Li₂PdO₂ (Immm, No. 71) by r²SCAN+rVV10 → phonon thermal conductivity κ_ph in the direction where it is highest, from the Boltzmann equation with r2SCAN at 300 K 40.34 W/mK
CaCu₂O₄ (I4₁/a, No. 88) by r²SCAN → phonon thermal conductivity κ_ph in the direction where it is highest, from the Boltzmann equation with r2SCAN at 300 K 20.00 W/mK
Cu₂TcBr₆ (P2₁/c, No. 14), temperature: 300 by r²SCAN (remark: without scattering by spins) → phonon thermal conductivity κ_ph in the direction where it is highest, from the Boltzmann equation with r2SCAN at 300 K 1.21 W/mK, isotropic average of the lattice thermal conductivity tensor at 300 K without isotopic disorder (phonon Boltzmann equation, r2SCAN meta-GGA) 1.01 W/mK, κ_lat along the a axis at 300 K from the phonon Boltzmann equation in r2SCAN 1.06 W/mK, lattice contribution to the thermal conductivity along b at 300 K (Boltzmann transport, r2SCAN meta-GGA) 0.85 W/mK, lattice thermal conductivity along the c axis at 300 K (BTE, r2SCAN) 1.03 W/mK
HgGa₂GeAs₄ (I4̄2m, No. 121) by r²SCAN+rVV10 → phonon thermal conductivity κ_ph in the direction where it is highest, from the Boltzmann equation with r2SCAN at 300 K 6.06 W/mK
MgCdZn₂O₄ (I4̄2m, No. 121) by r²SCAN → phonon thermal conductivity κ_ph in the direction where it is highest, from the Boltzmann equation with r2SCAN at 300 K 15.40 W/mK
perovskite calcium titanate (Pnma, No. 62), temperature: 300 by r²SCAN → phonon thermal conductivity κ_ph in the direction where it is highest, from the Boltzmann equation with r2SCAN at 300 K 3.63 W/mK, isotropic average of the lattice thermal conductivity tensor at 300 K without isotopic disorder (phonon Boltzmann equation, r2SCAN meta-GGA) 3.36 W/mK, 4ph scattering rate Γ_4ph normalised by the total rate for heat-carrying modes at 300 K (BTE with r2SCAN force constants) 19.8 %, mean free path above which phonons carry half of the heat at 300 K (Boltzmann transport, r²SCAN) 1.7 nm, κ_lat along the a axis at 300 K from the phonon Boltzmann equation in r2SCAN 3.63 W/mK, lattice contribution to the thermal conductivity along b at 300 K (Boltzmann transport, r2SCAN meta-GGA) 3.19 W/mK [lab value: thermal conductivity = 0.0439 W/(cm K) (335.2 K)]
BaNb2O6 (Pbam) by r²SCAN → phonon thermal conductivity κ_ph in the direction where it is highest, from the Boltzmann equation with r2SCAN at 300 K 7.36 W/mK
LaGeH (Pnma, No. 62), temperature: 300 by r²SCAN (remark: without scattering by electrons; metallic, and in good metals electrons carry most of the heat; the lattice part leaves out scattering by electrons, so may be too high) → phonon thermal conductivity κ_ph in the direction where it is highest, from the Boltzmann equation with r2SCAN at 300 K 11.69 W/mK, isotropic average of the lattice thermal conductivity tensor at 300 K without isotopic disorder (phonon Boltzmann equation, r2SCAN meta-GGA) 8.31 W/mK, κ_lat along the a axis at 300 K from the phonon Boltzmann equation in r2SCAN 7.16 W/mK, lattice contribution to the thermal conductivity along b at 300 K (Boltzmann transport, r2SCAN meta-GGA) 11.69 W/mK, lattice thermal conductivity along the c axis at 300 K (BTE, r2SCAN) 4.82 W/mK
ceria (CeO₂) by r²SCAN → phonon thermal conductivity κ_ph in the direction where it is highest, from the Boltzmann equation with r2SCAN at 300 K 13.95 W/mK
YAl3N4 (Cm) by r²SCAN → phonon thermal conductivity κ_ph in the direction where it is highest, from the Boltzmann equation with r2SCAN at 300 K 43.18 W/mK
ThTe3 (P21/m) by r²SCAN+rVV10 → phonon thermal conductivity κ_ph in the direction where it is highest, from the Boltzmann equation with r2SCAN at 300 K 2.83 W/mK
Ca₃Te₂S (C2/c, No. 15) by r²SCAN+rVV10 → phonon thermal conductivity κ_ph in the direction where it is highest, from the Boltzmann equation with r2SCAN at 300 K 2.48 W/mK
ordered MgSe₀.₅S₀.₅ (P4̄m2, No. 115) by r²SCAN → phonon thermal conductivity κ_ph in the direction where it is highest, from the Boltzmann equation with r2SCAN at 300 K 22.05 W/mK
Cd₃Ga₂Te₆ (C2, No. 5) by r²SCAN → phonon thermal conductivity κ_ph in the direction where it is highest, from the Boltzmann equation with r2SCAN at 300 K 2.95 W/mK
chalcopyrite BeSnAs2 (I-42d) by r²SCAN+rVV10 → phonon thermal conductivity κ_ph in the direction where it is highest, from the Boltzmann equation with r2SCAN at 300 K 26.31 W/mK, Δκ_L/κ_L from natural to isotopically pure composition (r2SCAN+vdW, 300 K) 6.82 %
Mg3In2Se6 (C2/m), temperature: 300 by r²SCAN → phonon thermal conductivity κ_ph in the direction where it is highest, from the Boltzmann equation with r2SCAN at 300 K 1.38 W/mK, isotropic average of the lattice thermal conductivity tensor at 300 K without isotopic disorder (phonon Boltzmann equation, r2SCAN meta-GGA) 1.18 W/mK, 4ph scattering rate Γ_4ph normalised by the total rate for heat-carrying modes at 300 K (BTE with r2SCAN force constants) 9.2 %, mean free path above which phonons carry half of the heat at 300 K (Boltzmann transport, r²SCAN) 11.9 nm, κ_lat along the a axis at 300 K from the phonon Boltzmann equation in r2SCAN 1.12 W/mK, lattice contribution to the thermal conductivity along b at 300 K (Boltzmann transport, r2SCAN meta-GGA) 1.03 W/mK
Mg₂CdZn₂S₅ (Cmc2₁, No. 36), temperature: 300, grain: 20 by r²SCAN → phonon thermal conductivity κ_ph in the direction where it is highest, from the Boltzmann equation with r2SCAN at 300 K 9.23 W/mK, isotropic average of the lattice thermal conductivity tensor at 300 K without isotopic disorder (phonon Boltzmann equation, r2SCAN meta-GGA) 7.84 W/mK, 4ph scattering rate Γ_4ph normalised by the total rate for heat-carrying modes at 300 K (BTE with r2SCAN force constants) 9.9 %, mean free path above which phonons carry half of the heat at 300 K (Boltzmann transport, r²SCAN) 196.5 nm, κ_lat along the a axis at 300 K from the phonon Boltzmann equation in r2SCAN 6.23 W/mK, lattice contribution to the thermal conductivity along b at 300 K (Boltzmann transport, r2SCAN meta-GGA) 7.51 W/mK
BaCa₂MgSi₂O₈ (P3̄, No. 147) by r²SCAN → phonon thermal conductivity κ_ph in the direction where it is highest, from the Boltzmann equation with r2SCAN at 300 K 3.88 W/mK
Al2GeTe (I-42d) by r²SCAN → phonon thermal conductivity κ_ph in the direction where it is highest, from the Boltzmann equation with r2SCAN at 300 K 22.80 W/mK
Ca2Bi2Se5 (P-3m1) by r²SCAN+rVV10 → phonon thermal conductivity κ_ph in the direction where it is highest, from the Boltzmann equation with r2SCAN at 300 K 3.18 W/mK
α-platinum dioxide (P6₃mc, No. 186) by r²SCAN+rVV10 → phonon thermal conductivity κ_ph in the direction where it is highest, from the Boltzmann equation with r2SCAN at 300 K 443.13 W/mK
AgGaSeS (Cc) by r²SCAN+rVV10 → phonon thermal conductivity κ_ph in the direction where it is highest, from the Boltzmann equation with r2SCAN at 300 K 0.69 W/mK
GePN₃ (P2₁, No. 4) by r²SCAN → phonon thermal conductivity κ_ph in the direction where it is highest, from the Boltzmann equation with r2SCAN at 300 K 64.45 W/mK
ordered MgTe₀.₇₅S₀.₂₅ (P4̄m2, No. 115) by r²SCAN+rVV10 → phonon thermal conductivity κ_ph in the direction where it is highest, from the Boltzmann equation with r2SCAN at 300 K 8.75 W/mK
Sc₆MoO₁₂ (R3̄, No. 148) by r²SCAN → phonon thermal conductivity κ_ph in the direction where it is highest, from the Boltzmann equation with r2SCAN at 300 K 6.18 W/mK
Sc₃InSe₆ (R3, No. 146) by r²SCAN → phonon thermal conductivity κ_ph in the direction where it is highest, from the Boltzmann equation with r2SCAN at 300 K 2.21 W/mK
AgCdAlTe₃ (C222₁, No. 20), temperature: 300 by r²SCAN → phonon thermal conductivity κ_ph in the direction where it is highest, from the Boltzmann equation with r2SCAN at 300 K 2.10 W/mK, isotropic average of the lattice thermal conductivity tensor at 300 K without isotopic disorder (phonon Boltzmann equation, r2SCAN meta-GGA) 1.80 W/mK, 4ph scattering rate Γ_4ph normalised by the total rate for heat-carrying modes at 300 K (BTE with r2SCAN force constants) 21.8 %, mean free path above which phonons carry half of the heat at 300 K (Boltzmann transport, r²SCAN) 103.8 nm, κ_lat along the a axis at 300 K from the phonon Boltzmann equation in r2SCAN 1.55 W/mK, lattice contribution to the thermal conductivity along b at 300 K (Boltzmann transport, r2SCAN meta-GGA) 1.75 W/mK
Ag₂InGaO₄ (P3̄m1, No. 164) by r²SCAN → phonon thermal conductivity κ_ph in the direction where it is highest, from the Boltzmann equation with r2SCAN at 300 K 17.79 W/mK, r2SCAN gain in phonon thermal conductivity at 300 K with all elements monoisotopic 0.76 %
Ga₂GeS (I4̄2d, No. 122) by r²SCAN+rVV10 → phonon thermal conductivity κ_ph in the direction where it is highest, from the Boltzmann equation with r2SCAN at 300 K 10.92 W/mK
CaB2C6 (Fmm2) by r²SCAN → phonon thermal conductivity κ_ph in the direction where it is highest, from the Boltzmann equation with r2SCAN at 300 K 83.69 W/mK
CuMg₂AlSe₄ (I4̄2m, No. 121) by r²SCAN+rVV10 → phonon thermal conductivity κ_ph in the direction where it is highest, from the Boltzmann equation with r2SCAN at 300 K 6.01 W/mK, Δκ_L/κ_L from natural to isotopically pure composition (r2SCAN+vdW, 300 K) 2.0 %
Ba₃Sc₂O₆ (I4/mmm, No. 139) by r²SCAN → phonon thermal conductivity κ_ph in the direction where it is highest, from the Boltzmann equation with r2SCAN at 300 K 5.03 W/mK